Calculated properties

| Formula | Symmetry | Functional | Shear modulus G [GPa] | Modulus of elasticity [GPa] |
|---|---|---|---|---|
| KBa$_{6}$In$_{2}$O$_{6}$ | I4/mmm, tetragonal | DFT-PBEsol | 29 | 74 |
| HfCu | P4/nmm, tetragonal | DFT-r2SCAN | 58 | 152 |
| RbBa$_{3}$Ca$_{12}$Nb$_{16}$O$_{48}$ | Fm-3, cubic | DFT-r2SCAN | 88 | 228 |
| BeGe$_{4}$O$_{9}$ | P2$_{1}$/m, monoclinic | DFT-r2SCAN | 124 | 314 |
| VO$_{2}$F | Cc, monoclinic | DFT-r2SCAN | 42 | 88 |
| Ge2Te3 | C2 | r2SCAN+rVV10 | 9 | 23 |
| W$_{2}$CuGaAl$_{4}$ | P-4m2, tetragonal | DFT-r2SCAN | 114 | 279 |
| DyMgGa | P-62m | DFT-r2SCAN | 54 | 127 |
| Bi$_{6}$Sn$_{4}$Te$_{5}$ | P-3m1, trigonal | r2SCAN+rVV10 | 10 | 29 |
| CsRbCdSnTe$_{4}$ | P-42c, tetragonal | r2SCAN+rVV10 | 12 | 29 |
| Pd$_{5}$Cu$_{2}$In$_{2}$ | Cmmm, orthorhombic | DFT-r2SCAN | 56.2 | 151 |
| TiIrBi | F-43m, cubic | DFT-r2SCAN | 52 | 140 |
| Al$_{17}$P$_{6}$ | P-4m2, tetragonal | DFT-r2SCAN | 42 | 108 |
| MgHfB$_{4}$ | P6/mmm, hexagonal | DFT-r2SCAN | 154 | 363 |
| Mn2SnO6 | P-31m | r2SCAN+U | 124 | 314 |
| MgAgAs-type LuNiSb | - | DFT-r2SCAN | 69 | 169 |
| SmNi2B2C | I4/mmm | DFT-r2SCAN | 79 | 209 |
| SrLaMoTcO6 | Pc | r2SCAN+U | 77 | 201 |
| KTaSb$_{2}$O$_{6}$ | Pmm2, orthorhombic | DFT-r2SCAN | 29 | 74 |
| Ba$_{4}$CoOs$_{2}$O$_{12}$ | R-3m, rhombohedral | DFT-r2SCAN | 46 | 122 |
| RbNi$_{2}$GaO$_{6}$ | C2/m, monoclinic | r2SCAN+U | 35 | 91 |
| TiW$_{2}$O$_{6}$ | P4$_{2}$/mnm, tetragonal | r2SCAN+U | 75 | 205 |
| HoAl$_{3}$ | R-3m, rhombohedral | DFT-r2SCAN | 66 | 156 |
| Na4Cl | R-3m | DFT-r2SCAN | 4 | 11 |
| Cd$_{2}$ZnI$_{6}$ | P-31m, trigonal | DFT-r2SCAN | 6 | 16 |
| Sc$_{4}$SbSeI$_{4}$ | P2/m, monoclinic | DFT-r2SCAN | 12 | 29 |
| Y$_{2}$ZrN$_{3}$ | C2/m, monoclinic | DFT-r2SCAN | 147 | 354 |
| CaGeSBr | P-3m1, trigonal | r2SCAN+rVV10 | 16 | 40 |
| Ti2V4C5 | C2/m | DFT-r2SCAN | 177 | 426 |
| Y$_{2}$S$_{3}$ | Pbcn, orthorhombic | r2SCAN+rVV10 | 29 | 77 |
| Pt$_{2}$GeS$_{6}$ | P-31m, trigonal | r2SCAN+rVV10 | 30 | 73 |
| Ti2CuB3 | Cmcm | DFT-r2SCAN | 187.2 | 438 |